AgCrSTe (Cm) | HSEsol | net magnetization: 0.8 μB/atom
(11-20) NiPd surface (P-6m2), film thickness 9.3 Å | r2SCAN | net magnetization: 0.6 μB/atom
(111) Cu3Au-type PtNi3 surface, film thickness 4.2 Å | PBEsol | net magnetization: 0.6 μB/atom
AlNi, (110)-oriented slab, thickness ~14 Å, Fe replacing the outermost Al atoms | vdW-DF-C09 | net magnetization: 0.5 μB/atom
(001) MnAs surface (Pnma), film thickness 11.9 Å | PBEsol | net magnetization: 1.0 μB/atom
Al4PdNiO8 (F-43m) | revPBE | net magnetization: 0.0 μB/atom
(11-20) CrCuS2 surface (R3m), film thickness 5.2 Å | PBE | net magnetization: 0.8 μB/atom
cubic GaMo4S8 | r2SCAN | net magnetization: 0.1 μB/atom
ZnMnSe2 (P-3m1) | LDA | net magnetization: 1.2 μB/atom
(11-20) Al3Co surface (R-3m), film thickness 4.2 Å | PBEsol | net magnetization: 0.3 μB/atom
(110) TaCrO4 surface (I4_1md), film thickness 4.7 Å | PBEsol | net magnetization: 0.5 μB/atom
(110) CuMnAl2 surface (P4/mmm), film thickness 8.0 Å | WC | net magnetization: 0.7 μB/atom